Calculated properties

Calculations on MgCaSrPAs in Cmc2_1 with M08-HX yield a calculated widest gap near the Fermi level of 3.753 eV and a calculated gap between filled and empty levels of 3.753 eV.

Calculations on Vac_Sr[0] in NbScSr2O6 in C2/m (supercell size: 30 atoms, reference: pure elements) with DFT (PBEsol) yield a defect formation energy of 8.99 eV.

With r2SCAN meta-GGA, we obtain for Sb_Al[0] in AlIn3As2Sb2 in Amm2 (supercell size: 32 atoms, reference: pure elements) a defect formation energy of 1.60 eV.

With r2SCAN+rVV10, we obtain for the (100) surface plane of Ga2Zn2Sc in I4/mmm (thickness t = 5.9 Å) a surface energy of 1.57 J/m2.

Calculations on the (100) surface of SrPd2P4 in I4/mmm (3.4 Å film) with PET-OMAD-S (machine-learned potential) yield a surface energy of 0.86 J/m2.

Calculations on TaTi2Si6 in C222 with WC yield a calculated band gap of 0.00 eV.

With r2SCAN meta-GGA, we obtain for Ag_Mn in rock-salt MnN in Fm-3m (substituted fraction x = 1/16) (remark: not the ground state) a density of states within about 0.4 eV of the Fermi level of 0.353 states/eV per atom, a spin polarisation near the Fermi level of 49.17 %, a net spin moment of the cell of 55.83 μB and a largest spin moment on one atom of 3.571 μB.

Calculations on Mo_Sc in rhombohedral CuScO2 (substituted fraction x = 1/7) with DFT (PBEsol) yield a calculated gap between filled and empty levels of 0.782 eV.

With r2SCAN meta-GGA, we obtain for Hf2TaIr in P4/mmm a lattice constant a of 3.265 Å, a lattice constant c of 6.956 Å, a density of 16.35 g/cm³, a mean distance to the nearest neighbour of 2.860 Å and a shortest distance between two atoms of 2.828 Å.

With r2SCAN meta-GGA, we obtain for the (100) surface plane of In2ScYN4 in I-4m2 (thickness t = 9.4 Å) an electron affinity of 2.75 eV.

With DFT (PBEsol), we obtain for BaSrTl2I6 in R3 an elastic constant C13 of 13.14 GPa, an elastic constant C33 of 14.88 GPa, an elastic constant C44 of 4.19 GPa and a Poisson's ratio (Hill average) of 0.409.

Calculations on the (001) surface plane of V3Ti in Cmcm (thickness t = 6.3 Å) with r2SCAN+rVV10 yield a work function of 4.81 eV.